Computed values

Task: estimate the HSE06 result for the (1 0 1) facet of TaPt (P4/mmm, No. 123) (9.2 Å thick film).
Answer: work function 4.92 eV

Task: estimate the PBEsol result for the (101) surface of Ti2Ge (I4/mcm) (3.9 Å film).
Answer: work function 4.00 eV